{"formula": "Zn2SnSe3S", "sg": "Cm", "xc": "DFT-PBEsol", "ΔEf [eV/atom]": -0.53}
{"formula": "SnSiP2", "sg": "I-42d", "xc": "LAK", "remark": "doubtful: it includes the strain energy of another functional's geometry", "ΔEf [eV/atom]": 0.13}